DFT (LDA) predicts that ordered Sn0.5Si0.5O2 in Imm2, orthorhombic (at a pressure of 7.5 GPa) (remark: doubtful) has a directionally averaged hole effective mass (harmonic mean) of 3.274 m_e.
WC gives cubic cesium lead fluoride (+1% (001) biaxial strain) (remark: without LO-TO splitting) a highest phonon wavenumber at q = 0 (without LO–TO splitting) of 204 cm⁻¹.
DFT-r2SCAN predicts that Bi2InN3 in P-3m1, trigonal has a cell volume per atom of 15 A^3/atom.
DFT-PBEsol predicts that Ba2CoCuO6 in P-3m1 (-4.5% uniaxial strain along [0001]) (remark: doubtful) has a ⟨ε⊥⟩ of 0.871 %.